chalcopyrite-type zinc silicon diphosphide by diffusion Monte Carlo on cohesion (with LDA's fixed nodes, against r²SCAN+rVV10) -> DMC correction to the cohesive energy -0.31 eV atom⁻¹
orthorhombic strontium dihydride by diffusion Monte Carlo on cohesion (with LDA's fixed nodes, against r²SCAN+rVV10) -> DMC correction to the cohesive energy -0.09 eV atom⁻¹
CaAs2 (Pna21) by diffusion Monte Carlo on cohesion (with LDA's fixed nodes, against r²SCAN) -> DMC correction to the cohesive energy -0.11 eV atom⁻¹
Ba3ScB9O18 (P63/m) by diffusion Monte Carlo on cohesion (with LDA's fixed nodes, against r²SCAN) -> DMC correction to the cohesive energy -0.05 eV atom⁻¹
K8Sb2Se (P3m1) by diffusion Monte Carlo on cohesion (with LDA's fixed nodes, against r²SCAN) -> DMC correction to the cohesive energy 0.00 eV atom⁻¹
Ca2NBr (calcium nitride bromide) (R-3m) by diffusion Monte Carlo on cohesion (with LDA's fixed nodes, against r²SCAN) -> DMC correction to the cohesive energy -0.14 eV atom⁻¹
K2S2O6 (P321) by diffusion Monte Carlo on cohesion (with LDA's fixed nodes, against r²SCAN) -> DMC correction to the cohesive energy -0.09 eV atom⁻¹
KBePO4 (Pna21) by diffusion Monte Carlo on cohesion (with LDA's fixed nodes, against r²SCAN) -> DMC correction to the cohesive energy -0.06 eV atom⁻¹
As16S17 (P1) by diffusion Monte Carlo on cohesion (with LDA's fixed nodes, against r²SCAN) -> DMC correction to the cohesive energy -0.09 eV atom⁻¹
γ-lithium aluminium oxide by diffusion Monte Carlo on cohesion (with LDA's fixed nodes, against r²SCAN) -> DMC correction to the cohesive energy 0.01 eV atom⁻¹
C4P2F12 (P-1) by diffusion Monte Carlo on cohesion (with LDA's fixed nodes, against r²SCAN+rVV10) -> DMC correction to the cohesive energy -0.07 eV atom⁻¹
Rb2Na(CO3)F (C2) by diffusion Monte Carlo on cohesion (with LDA's fixed nodes, against r²SCAN) -> DMC correction to the cohesive energy 0.05 eV atom⁻¹
SiNF (Pmn21) by diffusion Monte Carlo on cohesion (with LDA's fixed nodes, against r²SCAN+rVV10) -> DMC correction to the cohesive energy -0.06 eV atom⁻¹
Ca3Zr2O7 (Cmcm) by diffusion Monte Carlo on cohesion (with LDA's fixed nodes, against r²SCAN) -> DMC correction to the cohesive energy 0.00 eV atom⁻¹
Na4MgSi2Se6 (C2) by diffusion Monte Carlo on cohesion (with LDA's fixed nodes, against r²SCAN) -> DMC correction to the cohesive energy 0.04 eV atom⁻¹
P4O7Se (P-1) by diffusion Monte Carlo on cohesion (with LDA's fixed nodes, against r²SCAN+rVV10) -> DMC correction to the cohesive energy -0.16 eV atom⁻¹
Y2Te3 (diyttrium tritelluride) (Fddd) by diffusion Monte Carlo on cohesion (with LDA's fixed nodes, against r²SCAN) -> DMC correction to the cohesive energy 0.21 eV atom⁻¹
paratellurite (tellurium(IV) oxide) by diffusion Monte Carlo on cohesion (with LDA's fixed nodes, against r²SCAN+rVV10) -> DMC correction to the cohesive energy -0.33 eV atom⁻¹
KSrCl3 (R-3) by diffusion Monte Carlo on cohesion (with LDA's fixed nodes, against r²SCAN+rVV10) -> DMC correction to the cohesive energy -0.09 eV atom⁻¹
Sr3OTe2 (Pnma) by diffusion Monte Carlo on cohesion (with LDA's fixed nodes, against r²SCAN) -> DMC correction to the cohesive energy 0.00 eV atom⁻¹
CaSiAs2 (I-42d) by diffusion Monte Carlo on cohesion (with LDA's fixed nodes, against r²SCAN) -> DMC correction to the cohesive energy -0.07 eV atom⁻¹
α-calcium dihydride by diffusion Monte Carlo on cohesion (with LDA's fixed nodes, against r²SCAN+rVV10) -> DMC correction to the cohesive energy -0.13 eV atom⁻¹
Rb2ZrTe3 (P21/c) by diffusion Monte Carlo on cohesion (with LDA's fixed nodes, against r²SCAN+rVV10) -> DMC correction to the cohesive energy -0.04 eV atom⁻¹
Cs3SbS3 (P213) by diffusion Monte Carlo on cohesion (with LDA's fixed nodes, against r²SCAN+rVV10) -> DMC correction to the cohesive energy -0.08 eV atom⁻¹
MgSiO3 (Pbcn) by diffusion Monte Carlo on cohesion (with LDA's fixed nodes, against r²SCAN) -> DMC correction to the cohesive energy 0.03 eV atom⁻¹
C4N4S3 (Pbcn) by diffusion Monte Carlo on cohesion (with LDA's fixed nodes, against r²SCAN+rVV10) -> DMC correction to the cohesive energy -0.15 eV atom⁻¹
AlSiCN (P3m1) by diffusion Monte Carlo on cohesion (with LDA's fixed nodes, against r²SCAN) -> DMC correction to the cohesive energy 0.03 eV atom⁻¹
Ca(OH)Cl (P63mc) by diffusion Monte Carlo on cohesion (with LDA's fixed nodes, against r²SCAN+rVV10) -> DMC correction to the cohesive energy -0.13 eV atom⁻¹
SiSe (silicon monoselenide) (Cmc21) by diffusion Monte Carlo on cohesion (with LDA's fixed nodes, against r²SCAN) -> DMC correction to the cohesive energy 0.04 eV atom⁻¹
KSi2O4(OH) (C2/m) by diffusion Monte Carlo on cohesion (with LDA's fixed nodes, against r²SCAN) -> DMC correction to the cohesive energy -0.02 eV atom⁻¹
Mg3Se2S (P-3m1) by diffusion Monte Carlo on cohesion (with LDA's fixed nodes, against r²SCAN) -> DMC correction to the cohesive energy -0.03 eV atom⁻¹
Li6Si2O7 (P-421m) by diffusion Monte Carlo on cohesion (with LDA's fixed nodes, against r²SCAN) -> DMC correction to the cohesive energy 0.03 eV atom⁻¹